- MnRh5Cu2 (100) surface [I4/mmm], 3.8 Å thick: DFT-PBEsol specific surface energy 2.6 J/m2
- TiTaW4 (100) surface [Cmmm], 6.7 Å thick: EAM (force field) specific surface energy 2.2 J/m2
- Ni2Si [Pmmn], (010) surface, 3.8 Å film: MACE-MPA-0 (machine-learned potential) specific surface energy 2.1 J/m2
- V [Pm-3n], (001) surface, 11.2 Å film: DFT (r2SCAN) specific surface energy 2.8 J/m2 [lab value: V (bcc, Im-3m): mean surface energy = 2.5 J/m²]
- 2H-gallium phosphide (11-20) surface, 7.7 Å thick: DFT-PBEsol specific surface energy 0.8 J/m2 [lab value: GaP (zinc-blende, F-43m): surface energy = 1.9 J/m² ((110) face)]
- BaAu2Ga2 (100) surface [I4/mmm], 4.5 Å thick: DFT (r2SCAN) specific surface energy 0.8 J/m2
- Y2RhSn [P21/m], (010) surface, 7.7 Å film: DFT-PBEsol specific surface energy 1.3 J/m2
- TiVSi4 (001) surface [C2/m], 7.1 Å thick: DFT-PBEsol specific surface energy 1.6 J/m2
- Co5Ge3 (10-11) surface [P63/mcm], 5.6 Å thick: hybrid DFT (HSE06) (remark: doubtful: it includes the strain energy of another functional's geometry) specific surface energy 1.1 J/m2
- Ti2N [P-31m], (10-11) surface, 12.9 Å film: vdW-DF2 (remark: doubtful: it includes the strain energy of another functional's geometry) specific surface energy 1.9 J/m2
- Sc2TiZn3 [P4/mmm], (101) surface, 12.3 Å film: SOGGA (remark: doubtful: it includes the strain energy of another functional's geometry) specific surface energy 1.9 J/m2
- LaBiO2Se (110) surface [P21/m], 10.3 Å thick: DFT (LDA) (remark: doubtful: it includes the strain energy of another functional's geometry) specific surface energy 0.7 J/m2
- Y3NiIn2Ga3 [P-62m], (10-10) surface, 18.4 Å film: MACE-MPA-0 (machine-learned potential) specific surface energy 0.8 J/m2
- BeZnTe2 (010) surface [Pmc21], 14.3 Å thick: PET-MAD-S 1.6 (machine-learned potential) specific surface energy 0.4 J/m2
- Cu2HfS2Se (001) surface [C2/m], 6.6 Å thick: hybrid DFT (HSE06) specific surface energy 0.3 J/m2
- Ba2Rh [P42/mnm], (101) surface, 7.7 Å film: r²SCAN+SOC specific surface energy 0.4 J/m2
- ZnAl3 (010) surface [C2/m], 5.6 Å thick: DFT (r2SCAN) specific surface energy 1.0 J/m2
- MgSc2SnO6 (10-10) surface [P-3m1], 11.6 Å thick: DFT (r2SCAN) specific surface energy 0.8 J/m2
- Nb4RhPt3 (110) surface [P4/mmm], 3.9 Å thick: DFT-PBEsol specific surface energy 2.6 J/m2
- ZrVAg (101) surface [P4/nmm], 11.8 Å thick: MS-B86bl (remark: doubtful: it includes the strain energy of another functional's geometry) specific surface energy 1.7 J/m2
- SrCa3Rh (001) surface [P-1], 7.0 Å thick: DFT (r2SCAN) specific surface energy 0.5 J/m2
- Ge3Si2C (11-20) surface [P3m1], 7.3 Å thick: hybrid DFT (HSE06) (remark: doubtful: it includes the strain energy of another functional's geometry) specific surface energy 0.6 J/m2
- AuAg4In (100) surface [C2/m], 4.3 Å thick: DFT-PBEsol specific surface energy 1.1 J/m2
- FeRh2In [Fm-3m], (110) surface, 8.7 Å film: DFT-PBEsol specific surface energy 1.7 J/m2
- SrNiSi (110) surface [P213], 8.8 Å thick: SevenNet-0 (machine-learned potential) specific surface energy 0.7 J/m2
- MgNiP (100) surface [P4/nmm], 7.5 Å thick: MACE-MPA-0 (machine-learned potential) specific surface energy 0.9 J/m2
- MoRhCo2 [P3m1], (11-20) surface, 6.6 Å film: SevenNet-l3i5 (machine-learned potential) specific surface energy 2.2 J/m2
- YWN3 (010) surface [Ama2], 14.5 Å thick: r²SCAN+SOC (remark: doubtful: it includes the strain energy of another functional's geometry) specific surface energy 1.1 J/m2
- Sr2In2Al (001) surface [C2/m], 10.5 Å thick: DFT-PBEsol specific surface energy 0.7 J/m2
- MgCuP (10-10) surface [P-62m], 21.7 Å thick: DFT (r2SCAN) specific surface energy 1.1 J/m2
- HgZnS2 [Pna21], (010) surface, 4.0 Å film: hybrid DFT (HSE06) specific surface energy 0.2 J/m2
- HfTaC2 (100) surface [P4/nmm], 6.4 Å thick: DFT (LDA) (remark: doubtful: it includes the strain energy of another functional's geometry) specific surface energy 4.0 J/m2